Within r²SCAN+rVV10, a substrate-free ZrO2 film with a thickness of 6 cation layers, cut parallel to the (100) plane of the polar Pca21 crystal (polar c axis, 1 NH substituting for O per face in a 26 Å² surface cell) (remark: not checked against measurements) is found to have an effective co-ordination number of cation layer 1, counting inwards from each face and averaging the two of 4.7, an effective co-ordination number of cation layer 2, counting inwards from each face and averaging the two of 6.15 and an effective co-ordination number of cation layer 3, counting inwards from each face and averaging the two of 6.4. a T-phase (P42/nmc) HfO2 (100) film with 8 layers of metal ions and vacuum on both sides (both surfaces with 1 × (2 Cl in place of one O) per 37 Å² cell each, indexed to a 3.6 Å × 3.6 Å × 5.2 Å cell) was studied in r²SCAN+rVV10 (remark: not checked against measurements; it may have no barrier to the lower form; only metastable), where its effective co-ordination number of cation layer 1, counting inwards from each face and averaging the two equals 5.8, its effective co-ordination number of cation layer 2, counting inwards from each face and averaging the two equals 6.55, its effective co-ordination number of cation layer 3, counting inwards from each face and averaging the two equals 6.9 and its effective co-ordination number of cation layer 4, counting inwards from each face and averaging the two equals 6.8. Within r²SCAN+rVV10, a substrate-free Hf0.5Zr0.5O2 film with a thickness of 8 cation layers, cut parallel to the (011) plane of the polar Pca21 crystal (polar c axis, layer-by-layer Hf/Zr ordering, OH⁻ and H⁺ adsorbed on the positive and negative faces respectively, each at 1 per 37 Å²) (remark: not checked against measurements) is found to have an effective coordination number in cation layer 1, counted from the positively polarized surface of 5.6, an effective coordination number in cation layer 2, counted from the positively polarized surface of 6.5, an effective coordination number in cation layer 3, counted from the positively polarized surface of 6.8, an effective coordination number in cation layer 4, counted from the positively polarized surface of 6.7, an effective coordination number in cation layer 5, counted from the positively polarized surface of 6.7 and an effective coordination number in cation layer 6, counted from the positively polarized surface of 6.7.